{"formula": "rock-salt TiN", "sg": "Fm-3m", "case": "Re migration by the vacancy mechanism, path: the lowest for long-range travel, on Ti's site, paired with a vacancy of Ti", "xc": "DFT-r2SCAN", "remark": "a rival form or path lies close; not checked against measurements", "migration volume (positive if pressure raises the barrier) [Å^3]": 7.4, "minimum ∂Em/∂ε_biax over orientations, (001) plane, tensile strain positive [meV/%]": -383, "highest slope of migration energy vs. tensile biaxial strain in the (001) plane among hop orientations [meV/%]": -131, "lowest (signed) strain coefficient of the migration energy among orientations, under uniaxial tension along [100] [meV/%]": -157, "maximum strain derivative of the migration barrier over orientations, uniaxial stress along [100] (tensile strain positive) [meV/%]": 49}
{"formula": "vapor-phase conversion of WOF4 and CH3 into WOF3 and CH3F by an abstraction mechanism", "xc": "transition-state theory with Eckart tunneling on ωB97M-V//ωB97X-D3(BJ)", "remark": "not checked against measurements; strong spin-orbit coupling is left out", "log10 of the fraction of collisions leading to reaction at 100 °C (high-pressure limit)": -16.3, "log10 of the fraction of collisions leading to reaction at 200 °C (high-pressure limit)": -13.6, "log10 of the fraction of collisions leading to reaction at 300 °C (high-pressure limit)": -11.8, "log10 of the fraction of collisions leading to reaction at 400 °C (high-pressure limit)": -10.5}
{"formula": "monoclinic HfO2", "sg": "P21/c", "case": "F on O's site, charge +1, at a 3-fold site of O, C1 symmetry, atom: the defect's F, with 3 Hf and 2 O as neighbours", "xc": "PBEsol at r²SCAN's lattice", "highest local vibrational mode (LVM) frequency with only this atom allowed to move [cm⁻¹]": 457}
{"formula": "stepped Rh(211) with one Rh atom at a depth of 2.2 Å replaced by Ti", "xc": "rev-vdW-DF2", "remark": "this method missed its lab check on pure metals", "substitution energy of Ti for Rh relative to bulk Ti and bulk Rh [eV]": -2.73, "E_segr from a like site at 4.5 Å depth to this site (negative if exothermic) [eV]": -0.48}